DFT results

1. Sc2InGaN4 in No. 25: AM05 calculated band gap 1.5 eV
2. PbBi2Te4, two-dimensional structure: DFT (r2SCAN) ionization energy 5.6 eV
3. TiPBr in P-6m2, +1.5% biaxial strain in the (0001) plane, other dimensions held: rVV10 lowest optical phonon at the zone centre (negative if imaginary) 12.62 cm⁻¹
4. spinel MgGa2O4 in No. 227, -3% biaxial strain in the (001) plane: GFN1-xTB (tight binding) energy relative to the unstrained cell 6.316 meV/atom, mean in-plane stress, positive in tension -3.253 GPa
5. ScRh6C2Se2 in No. 6, +3% biaxial strain in the (010) plane: DFT-PBEsol longest distance from Sc to its first shell of neighbours 2.532 Å, strain normal to the (010) plane -3.586 %
6. FeNiO2 in No. 123: DFT-PBEsol lowest optical phonon at the zone centre (negative if imaginary) -90.66 cm⁻¹
7. Mg3SnO4 in No. 65: DFT-PBE lowest optical phonon at the zone centre (negative if imaginary) 64.52 cm⁻¹
8. PbSi3C4 in No. 38, Pm order: DFT (r2SCAN) (remark: doubtful: it includes the strain energy of another functional's geometry) energy relative to the Amm2 order -0.001 meV/atom
9. trigonal Te: DFT-PBE bulk modulus 22 GPa; vs observed: bulk modulus = 23.3 GPa (298 K)
10. FeCo3S8 in No. 148, +2% biaxial strain in the (0001) plane, other dimensions held: DFT-PBE calculated band gap 0.0 eV
11. SnGe7 in Amm2, -1% uniaxial strain along [100]: DFT-PBEsol density of states within about 0.2 eV of the Fermi level 0.051 states/eV per atom, energy relative to the unstrained cell 0.809 meV/atom, uniaxial stress, positive in tension -0.938 GPa
12. SbFeO3 in No. 161, +1% biaxial strain in the (0001) plane, other dimensions held: LDA+U largest spin moment on one atom 4.222 μB